Calculated properties

| crystal | space group | method | remark | ΔE vs. the cubic diamond phase [meV/atom] |
|---|---|---|---|---|
| orthorhombic C (carbon) | Cmcm | r2SCAN+D3(BJ)-ATM | doubtful: it includes the strain energy of another functional's geometry | 266.0 |
| fcc tin | - | GFN1-xTB (tight binding) | - | -1221 |
| hexagonal diamond silicon | P6₃/mmc | rSCAN | doubtful: it includes the strain energy of another functional's geometry | 13.31 |
| β-tin Ge | I41/amd | LAK | doubtful: it includes the strain energy of another functional's geometry | 504.0 |